Computed values

At the SG4 level, the (0 0 1) surface plane of Pd₈Zn₂As in Immm, orthorhombic (slab thickness = 19.7 Å) shows a workfunction of 4.86 eV.